DFT (r2SCAN) gives a (110) film of Hf5RuRh4 (about 9 Å thick, with Co for the outermost Rh) a DOS within ~0.2 eV of EF of 0.560 states/eV per atom.

r2SCAN+D3(BJ)-ATM predicts that Sc5Cu4Al (P4/mmm) has a DOS within ~0.2 eV of EF of 0.627 states/eV per atom.

r2SCAN+SOC gives the (110) surface of HfTi2V2N5 (I4/mmm) (4.2 Å film) a DOS within ~0.2 eV of EF of 0.529 states/eV per atom.

DFT (r2SCAN) gives the (110) facet of Pt2Ni3Al5 (P2/m) (film thickness 10.9 Å) a DOS within ~0.2 eV of EF of 0.427 states/eV per atom.

DFT (PBEsol) gives Co3PdNi (Cmcm) a DOS within ~0.2 eV of EF of 0.868 states/eV per atom, a spin polarization around the Fermi energy of -65.58 %, a Voigt–Reuss–Hill shear modulus of 83.26 GPa, an aggregate Young's modulus Y (VRH) of 222.1 GPa, a highest spin moment of any atom of 1.801 Bohr magnetons and a Poisson's ratio (Hill) of 0.334.

DFT-LDA predicts that the (001) surface of V (Im-3m) (7.4 Å film) has a DOS within ~0.2 eV of EF of 1.109 states/eV per atom.

HSE03+SOC predicts that a (001) slab of TiZnBi (~14 Å slab cut parallel to {001} of the tetragonal parent structure, with Sb occupying the outermost Bi sites) has a DOS within ~0.2 eV of EF of 0.489 states/eV per atom.

rVV10 predicts that the (110) facet of AuCu2Zn (Pmm2) (film thickness 10.8 Å) has a DOS within ~0.2 eV of EF of 0.351 states/eV per atom.

DFT (PBEsol) predicts that MnFe7 (I4/mmm) has a DOS within ~0.2 eV of EF of 0.987 states/eV per atom, a spin polarization around the Fermi energy of 44.45 %, a Voigt–Reuss–Hill shear modulus of 112.2 GPa, an aggregate Young's modulus Y (VRH) of 290.0 GPa, an elastic constant C11 of 406.3 GPa and an elastic constant C12 of 111.2 GPa.

HISS predicts that the (001) facet of Y2Pt2In3 (C2/m) (film thickness 6.8 Å) has a DOS within ~0.2 eV of EF of 0.484 states/eV per atom.

DFT (PBEsol) predicts that Ti2AgAl3 (Cmmm) has a DOS within ~0.2 eV of EF of 0.488 states/eV per atom, a Voigt–Reuss–Hill shear modulus of 68.21 GPa, an aggregate Young's modulus Y (VRH) of 171.9 GPa, a Poisson's ratio (Hill) of 0.260, an aggregate compressional wave velocity VP of 6.495 km/s and an isotropic aggregate VS of 3.698 km/s.

DFT (PBEsol) predicts that the (0001) facet of VAu3 (P63/mmc) (film thickness 6.9 Å) (remark: not the ground state) has a DOS within ~0.2 eV of EF of 1.230 states/eV per atom, a spin polarization around the Fermi energy of 67.32 % and a highest spin moment of any atom of 2.416 Bohr magnetons.

DFT (PBEsol) gives Sc5ZrAu4 (P4/mmm) a DOS within ~0.2 eV of EF of 0.903 states/eV per atom.

HISS predicts that the (11-20) facet of ZrAuIn (P63mc) (film thickness 11.4 Å) has a DOS within ~0.2 eV of EF of 0.474 states/eV per atom.

hybrid DFT (HSE06) predicts that Ti3Ni3GeSi2 (P-62m) has a DOS within ~0.2 eV of EF of 0.369 states/eV per atom.

HLE17 gives the (11-20) facet of Ag2PdSn (P-6m2) (film thickness 7.5 Å) (remark: doubtful) a DOS within ~0.2 eV of EF of 0.443 states/eV per atom.

hybrid DFT (HSE06) predicts that PtAl4Si (R-3m) has a DOS within ~0.2 eV of EF of 0.256 states/eV per atom.

rev-vdW-DF2 gives the (100) facet of ScHfSn (P4/nmm) (film thickness 6.3 Å) a DOS within ~0.2 eV of EF of 1.332 states/eV per atom.

DFT (PBEsol) gives the (11-20) facet of CaZnGe (P-6m2) (film thickness 4.2 Å) a DOS within ~0.2 eV of EF of 0.381 states/eV per atom.

DFT (r2SCAN) predicts that the (001) facet of Ca3Ni4In4 (I-43m) (film thickness 3.8 Å) has a DOS within ~0.2 eV of EF of 0.753 states/eV per atom.

MS-PBEl predicts that a 2D sheet of HfZrS2Te2 (C2/m) (number of layers: 2) has a DOS within ~0.2 eV of EF of 0.131 states/eV per atom.

DFT (PBEsol) predicts that the (10-10) facet of V2Mo3Cr4 (P-3m1) (film thickness 14.5 Å) has a DOS within ~0.2 eV of EF of 0.705 states/eV per atom.

DFT (PBEsol) gives Zr5Fe4Co (P4/mmm) a DOS within ~0.2 eV of EF of 0.676 states/eV per atom, a spin polarization around the Fermi energy of 33.04 %, a Voigt–Reuss–Hill shear modulus of 54.91 GPa, an aggregate Young's modulus Y (VRH) of 148.4 GPa, an elastic constant C11 of 277.6 GPa and an elastic constant C12 of 108.9 GPa.

DFT (r2SCAN) gives the (101) surface of Ba5Zn4Ga (P4/mmm) (11.7 Å film) (remark: doubtful) a DOS within ~0.2 eV of EF of 0.869 states/eV per atom.